Simulation summary

hcp Ru(0001) / HfSi(010) (FeB type) junction, written bottom/top, 12:2 surface unit cells matched, mismatch strain up to 1.7%, each crystal twisted by 1° from the previous one (close-packed rows)
functional: PBEsol
remark: the same calculation in r2SCAN missed its lab check; an idealized interface
work of adhesion between lower ruthenium and upper HfSi: 4.06 J m⁻²

reaction CH2C* → CH2* + C* on Si-terminated HfSi(210) (axes b < c < a)
functional: harmonic transition-state theory on rev-vdW-DF2
remark: this method missed its lab check on barriers
log10(k$_1$/s⁻¹), forward step, T = 200 °C: -8.2
log10(k$_1$/s⁻¹), forward step, T = 300 °C: -4.5
log10(k$_1$/s⁻¹), forward step, T = 400 °C: -1.9

third TS in the Hf-O bond-breaking reaction between HF$_2$⁻(aq) and the HfO$_2$ model cluster Hf(OH)$_3$-OHf(OH)$_3$, 1 further explicit water, etchant at 1 mol/L, a path on which the metal first binds the new group; at this point: H transfer
functional: B3LYP-D4/C-PCM
distance between the central Hf and the leaving O: 2.190 angstrom
modulus of the imaginary frequency ω$_i$: 1249 cm-1

NiAl (Pm-3m), in tension along [110], other stresses relaxed
functional: r2SCAN
lateral strain in the [001] direction at 1% elongation: -0.7 %
lateral strain in the [001] direction at 2.5% elongation: -1.6 %
lateral strain in the [001] direction at 5% elongation: -2.9 %
lateral strain in the [001] direction at 7.5% elongation: -4.0 %

gas-phase reaction MoOBr4 → MoOBr3 + Br
functional: a collision-limit estimate on ωB97M(2)//PBE0-D3(BJ) with Lindemann falloff
remark: not checked against measurements
log10 of the upper-bound first-order rate constant (s⁻¹) at 300 °C under 100 Pa of N$_2$: 2.1

low-density a-InGaZnO$_4$ (ρ = 5.53 g/cm³), Ga atom (bonded to 4 O at 1.83 to 1.86 Å), undefected host, quenched structure no. 1
functional: HSE06 on r2SCAN geometries
remark: such values missed their lab check; a learned potential made the glass
quadrupole interaction constant C_Q of the ⁷¹Ga nucleus: 13.3 MHz

clean (110) surface of tungsten in comparison with amorphous HfO$_2$ bearing 6.7 OH per square nanometer, initial uptake of tetrakis(dimethylamido)hafnium after the inhibitor (diethylamino)trimethylsilane (100 Pa; a layer with a one-molecule gap in each cell wherever it stays), partial pressure of the precursor: 10 Pa
functional: transition-state theory on rev-vdW-DF2//r2SCAN+rVV10 (no better than guessing on published processes)
remark: this method missed its lab check on sticking probabilities; first steps on ideal surfaces, not a film's selectivity; one patch of a glass that a learned potential made; this approach missed its lab check on selectivity; uptake on W(110) may be too high
log10 of the W(110)/HfO$_2$ uptake rate ratio at 150 °C: 0.0
log10 of the W(110)/HfO$_2$ uptake rate ratio at 250 °C: 0.0
log10 of the W(110)/HfO$_2$ uptake rate ratio at 350 °C: -0.6

Ruddlesden-Popper Sr3Ti2O7 with 4 Ca for Sr in 2 formula units, lowest arrangement found, stress-free, space group Cmc21, the ideal Ruddlesden-Popper cell's axes a ≤ b, single domain at 0 K and fixed strain
functional: PBEsol
remark: the same calculation in r2SCAN+rVV10 missed its lab check; the cell is polar, so this may be a frozen ferroelectric's response
lowest principal static dielectric constant: 29.0
second-largest principal static dielectric constant: 70.4
ε$_{static}$ (largest eigenvalue): 93.2